S interstitial at the asymmetric Σ75 (3 -4 0)/(2 -11 10) grain boundary in bcc Mo (52.2°), MLIP stability rank 31/93 (rank 1 most stable), solute coverage 0.67 atoms/nm² by DFT (r2SCAN) (remark: not checked against measurements; the solute changed the boundary's structure) → ΔE_seg (reference: solute at its most stable site in bulk Mo, negative = favourable) -1.52 eV